With RPBE on rescaled r²SCAN geometries, we obtain for cleavage through a sheet of Cr on Cu sites in the (100) plane of Cu (Fm-3m) (3.92 Cr per nm² or 1 per 4 primitive cells of the plane, neutral cell, cut between atomic planes 1.79 Å apart) (remark: not checked against measurements) a Griffith work of fracture after relaxation (both fracture surfaces together) of 2.55 J/m^2.

Calculations on a layer of atomic H on the ferromagnetic Co(0001) surface (10.5 H atoms/nm²) with rev-vdW-DF2 (remark: this method missed its lab check on pure metals) yield a mean E_ads per H vs. ½ H2(g), negative = exothermic of -0.51 eV.

With r²SCAN with HSE06 band edges, we obtain for Bi at the Ca position (Bi_{Ca}) in cubic CaF2 (calcium fluoride) (Fm-3m, No. 225) (remark: such peaks were too low in GaN) a peak photon energy emitted if hole capture by the -1 charge state is radiative of 5.04 eV.

Calculations on C at the O position (C_{O}) in ferroelectric orthorhombic hafnia (on the O site with 4 Hf neighbours at a mean 2.18 Å, net spin 1 μB at charge +5 and 0 μB at charge +4) with DFT (r2SCAN) (remark: it has rearranged away from the named sites; one charge is never the lowest (negative U); an unsure charge correction; a lower structure may be missing; such energies were too low in their lab check) yield a vertical optical emission energy, conduction band to defect, charge +5 before capture of 2.52 eV and an E_abs for hole photoemission to the valence band from q = +5 (vertical) of 2.42 eV.

Calculations on Co on Zn's site in wurtzite ZnO (P63mc) (neutral, 3 unpaired electrons, 1e20 defects/cm³) with HSE06 (partly with r²SCAN force constants) + T-matrix and Boltzmann transport (remark: the same calculation in r2SCAN missed its lab check; leaves out scattering by the defect's spin or reorientation; the change in the bonds probably reaches beyond the atoms calculated) yield an average phonon-defect relaxation rate 1/τ at 1.5 THz, force-constant change only of 0.022 ns⁻¹, an average phonon-defect relaxation rate 1/τ at 2 THz, force-constant change only of 0.057 ns⁻¹, an average phonon-defect relaxation rate 1/τ at 3 THz, force-constant change only of 0.39 ns⁻¹ and an average phonon-defect relaxation rate 1/τ at 4 THz, force-constant change only of 0.40 ns⁻¹.

With DFT (r2SCAN), we obtain for migration of the Pt interstitial in A-type lanthana (path: the lowest for long-range travel within one plane, charge 0) (remark: not checked against measurements) an activation energy for migration of 1.05 eV.

Calculations on SiH2I2* dissociation to SiH2I* and I* on the Co/Si-terminated CoSi(100) surface at a preadsorbed PF3 coverage of 4.3 nm⁻² (1.17 nm² cell) with RPBE//rev-vdW-DF2 (remark: only an estimate, as no saddle converged; the reactant is unbound in this method, so this means little) yield an activation barrier relative to the adsorbed reactant of 2.29 eV.

Calculations on the reaction Zn-O + CH3OH → Zn-OCH3 + H-O of one molecule with one Zn-O bond in InGaZnO4 in non-crystalline form (at one 2.05 Å bond picked for a low transition state, with the attacked Zn bonded to 4 O, and the leaving O to 2 Ga and 2 Zn at angles of 99°, 113° and 126° to the bond) with r²SCAN+rVV10 (remark: a learned potential made the glass; other bonds change too; the molecule falls apart with no barrier) yield a change in zero-point energy on reaction (from the free molecule and the empty glass) of 0.13 eV.

Calculations on ZrCl4 adsorbed on Ge(111), with one Cl on each top Ge atom (coverage 0.80 per nm², intact) with HSE06-D3//r²SCAN+rVV10 (remark: not checked against measurements) yield a binding energy to the surface (negative if bound) of -0.44 eV.

With DD-RSH-CAM, we obtain for interstitial Fe (Fe_{i}) in 4H-silicon carbide (P63mc, No. 186) a nearest-neighbour distance dNN of Fe (neighbour: C), charge +3 of 1.93 Å.

With HSE06 on r²SCAN geometries, we obtain for an O atom (bonded to 2 In and 2 Zn; 3.92 Å from the defect) at an O vacancy (charge 0; the missing O was bonded to 5 Zn; nearest metals Zn at 1.7 Å, Zn at 1.8 Å, Zn at 2.0 Å, Zn at 2.1 Å and Zn at 2.5 Å) in amorphous In-Zn mixed oxide with a molar In-to-Zn ratio of 1:2 (remark: such values missed their lab check; a learned potential made the glass; it may ionize in a larger cell; the sign means little, as η is near 1) a ¹⁷O quadrupole coupling constant (C_Q) of 0.78 MHz.

With DFT (r2SCAN), we obtain for hexagonal Zr (zirconium) (P63/mmc, No. 194) (in shear on (10-10) along [-12-10], other stresses relaxed) a minimum eigenvalue of the acoustic tensor at 7.9% shear strain of 15.8 GPa.

With hybrid DFT (HSE06), we obtain for Ge at the Al position paired with Hf at the Al position (Ge_{Al}–Hf_{Al}) in wurtzite aluminum nitride (P63mc, No. 186) (in its lowest form at each charge) (remark: not checked against measurements) a (-1/-2) charge transition level above the VBM at -1.5% hydrostatic volume change of 5.375 eV, a (-1/-2) charge transition level above the VBM at +1.5% hydrostatic volume change of 5.289 eV, a thermodynamic transition level ε(-1/-2) relative to the valence band maximum under -2% biaxial strain in the (001) plane of 5.542 eV, a thermodynamic transition level ε(-1/-2) relative to the valence band maximum under +2% biaxial strain in the (001) plane of 5.076 eV, a (-1/-2) charge transition level above the VBM at -1% strain under uniaxial stress along [100], most favorable defect orientation of 5.367 eV and a (-1/-2) charge transition level above the VBM at +1% strain under uniaxial stress along [100], most favorable defect orientation of 5.278 eV.

With r²SCAN+rVV10 with HSE06 band edges, we obtain for Ag at the Al position (Ag_{Al}) in cubic ordered AlSb0.75As0.25 (P-43m, No. 215) (an ordered alloy, in the growth that favours it most, with chemical potentials relative to the elements of 0 eV for Ag and -0.48 eV for Al) (remark: not converged with the cell's size; not checked against measurements) an energy of formation for net charge +1 with the electron chemical potential at the VBM of 1.75 eV.

With DD-r²SCAN + one-dimensional multiphonon theory with HSE06 coupling, we obtain for Hf on Si's site next to interstitial O in β-Si3N4 (P63/m) (net spin 1 μB at charge -1 and 0 μB at charge -2, in a metastable form at charge -1) (remark: one charge is never the lowest (negative U); from an extrapolated curve; other routes probably dominate; such values missed their lab check badly, and real capture can be far faster) a direct nonradiative multiphonon hole capture cross section at T = 300 K, initial charge state -2 of 8.2e-18 cm².

With rev-vdW-DF2, we obtain for the reaction Ru(cymene)(tmm)* → Ru(tmm)* + cymene* on Ru(0001) precovered with 5.0 H per nm² (1.59 nm² cell, cymene: p-cymene, tmm: trimethylenemethane) (remark: this method missed its lab check on clean surfaces' barriers; the search may have missed a lower arrangement of the layer; any barrier to entering the layer is left out; the saddle is mainly another motion than the bond's breaking) a saddle-point energy with respect to the gaseous reactant of -0.74 eV.

Calculations on OH⁻-mediated Si–O bond scission in the SiO2 model cluster SiF3-OSiH3 in water (4 further explicit waters, etchant at 1 mol/L, associative path) with r²SCAN-D4/SMD//B3LYP-D4 (remark: this method missed its lab check) yield a free-energy difference at 25 °C (fifth transition state, with Si–O cleavage, minus separated reactants) of -26.1 kJ mol⁻¹ and a Gibbs energy ΔG of the post-reactive complex relative to the reactants at infinite separation (25 °C) of -67.0 kJ mol⁻¹.

With DFT (r2SCAN), we obtain for La-substituted Pbca ZrO2 (antipolar orthorhombic), La/(all cations) = 12.5%, compensating O vacancy site fraction = 3.12% (clamped to the polar phase's (111) plane at -2% biaxial strain, in its own lowest orientation, one quasi-random Zr28La4O62 cell) (remark: not checked against measurements) a pseudocubic lattice parameter, shortest axis of 5.136 Å, an intermediate pseudocubic lattice constant of 5.159 Å and a longest edge of the pseudocubic cell of 5.242 Å.

Calculations on the aqueous oxidation of the Si-H bond of SiH2(GeH3)-H (a cluster model of SiGe) by H2SO5 (3 further explicit waters, etchant at 1 mol/L, its parts already together, one-step oxidation) with r²SCAN-D4/SMD//B3LYP-D4 (remark: this method missed its lab check; the change with temperature is unreliable; B3LYP-D4 and ωB97M-V disagree, so the saddle may be misplaced) yield a base-10 logarithm of the per-bond Eyring rate in s⁻¹ at 80 °C and a pre-associated etchant concentration of 1 mol L⁻¹ of 0.7 and a base-10 logarithm of the per-bond Eyring rate in s⁻¹ at 130 °C and a pre-associated etchant concentration of 1 mol L⁻¹ of 1.3.

With harmonic transition-state theory on r²SCAN+rVV10//rev-vdW-DF2, we obtain for the reaction Ir(EtCp)(chd)* → Ir(cyclo[CH2CHCHCHCHCH])(EtCp)* + H* on Ir(111) precovered with 1.2 (EtCp) per nm² (1.61 nm² cell, chd: 1,3-cyclohexadiene) (remark: the same calculation in rev-vdW-DF2 missed its lab check on clean surfaces' barriers; may be too fast, as any rise to the separated fragments isn't counted) a log10 k_fwd (s⁻¹) at 200 °C of 5.3, a log10 k_fwd (s⁻¹) at 300 °C of 6.8 and a log10 k_fwd (s⁻¹) at 400 °C of 7.8.

With RPBE+D4, we obtain for diffusion of the interstitial N along the coincidence interface of NiAl(110) with two sheets of graphene (matched at 9:20 surface cells, rotated by 30°, graphene strained by 0.8% and -1.2%) (remark: the same calculation in r2SCAN missed its lab check; an idealized interface) a migration barrier along [001] of 1.31 eV, a migration barrier along [1-10] of 1.30 eV, a lowest activation energy for migration along the boundary minus that in the bulk of 0.82 eV and a migration barrier in the easiest direction minus the bulk's, plus the segregation energy of -0.80 eV.

With r²SCAN with a full core hole, we obtain for an O atom (neighbours Zn at 1.87 Å (which has 4 O), Zn at 1.89 Å (4 O), Zn at 1.90 Å (4 O)) in amorphous Ga-Zn mixed oxide with a molar Ga-to-Zn ratio of 1:5 (defect-free, quenched sample 3, 1 eV broadening, energy scale calibrated to ZnO's measured peak) (remark: not checked against measurements; a learned potential made the glass) an O K-edge XAS peak cross-section (1st of 3 peaks) of 1.08 Mb, an O K-edge XAS peak cross-section (peak 2 of 3) of 0.45 Mb and an O K-edge XANES intensity at the top of peak 3 of 3 (as a cross section) of 0.48 Mb.

Calculations on the etch step (*Ge)(*Si)GeCl2 + H(g) → (*Ge)GeHCl2 + *Si• (H• breaking the Ge-Si back bond, from the Ge side; once the site has reacted with 1 Cl2) on (2×1)-reconstructed Si0.5Ge0.5(100) surface with each dimer atom terminated by one chlorine atom (at a site with one Ge that starts bonded to Cl at 2.18, Cl at 2.27, Si at 2.44 and Ge at 2.52 Å, whose 2.44 Å bond breaks, 1.22 nm² cell) with HSE06-D3(BJ)//r²SCAN+rVV10 with a ωB97M-V cluster correction (remark: not checked against measurements; includes the strain of a crowded layer; one random arrangement of the alloy) yield an E_ads = E(surface + reactant) − E(surface) − E(reactant) of 0.02 eV and a reaction energy ΔEr (product relative to isolated reactants) of -1.40 eV.

Calculations on the reaction Si2Cl6* → 2 SiCl3* on Ni/Si-terminated NiSi(111) precovered with 0.6 iPr-dad per nm² (1.54 nm² cell, iPr-dad: 1,4-diisopropyl-1,4-diazabutadiene) with harmonic transition-state theory on r²SCAN+rVV10//rev-vdW-DF2 (remark: the same calculation in rev-vdW-DF2 missed its lab check on clean surfaces' barriers; only an estimate, as no saddle converged; may be too fast, as any rise to the separated fragments isn't counted) yield a log10 k_fwd (s⁻¹) at 200 °C of 7.2, a log10 k_fwd (s⁻¹) at 300 °C of 8.1, a log10 k_fwd (s⁻¹) at 400 °C of 8.7 and a log10 of the reactive uptake coefficient at 300 °C, excluding site blocking by the layer of -3.4.